DFT results

Calculations on the (110) surface of MgIn2O4 (Imma) with r2SCAN yield an ionization potential of 5.64 eV.

Calculations on ZrYO3 (C2) with r2SCAN yield a volume per atom of 13.8 Å3/atom.

With r2SCAN, we obtain for Ni2La3Si3 (Cmcm) an E_f of -0.74 eV atom⁻¹.

With r2SCAN+rVV10, we obtain for Ir2SnO6 (11-22) (P-31m) a workfunction of 5.45 eV.

Calculations on OsReTi2 (Fm-3m) with r2SCAN+rVV10 yield a compression modulus of 259 GPa.

With r2SCAN, we obtain for W7NbTa24 (Fm-3m) a compression modulus of 223 GPa.

With LDA, we obtain for Pb3La5 (P6_3/mcm) a volume per atom of 32.6 Å3/atom.

With the study of adsorption in HSE06 (starting from r2SCAN+rVV10's structures), we obtain for Na3GeTe3 (010) (P2_1/c) a CO adsorption energy (HSE06) of -0.17 eV.

With r2SCAN+rVV10, we obtain for a (11-1) slab of pavonite (Bi3AgS5) an ionization potential of 5.12 eV.

With r2SCAN, we obtain for a neutral missing oxygen atom in MgZrB2O6 (R-3) a total magnetic moment difference (cell with one vacancy minus perfect cell) of 0.00 μ_B.

Calculations on AlHf2Si (Amm2) with RPBE yield an energy of hydrogen adsorption with the revised Perdew–Burke–Ernzerhof (RPBE) functional of -0.649 eV.

Calculations on cubic K2CsSb with DD-RSH-CAM with spin-orbit coupling yield a theoretical VBM–CBM gap of 1.95 eV. Experimentally, K2CsSb (Fm-3m) has a band gap of 1.0 eV.